Calculated properties

Rh(cyclo[C(CH2)CHCHCHCH]) adsorbed on Rh(211) precovered with 5.6 O per nm², 1.07 nm² cell
functional: rev-vdW-DF2
remark: the search may have missed a lower arrangement of the layer
minimum Rh-Rh bond length between adsorbate and surface: 2.62 Å
closest C(ads)–Rh(surf) contact: 2.16 Å
longest Rh-C bond length in the adsorbate: 2.24 Å
longest C-C bond length in the adsorbate: 1.46 Å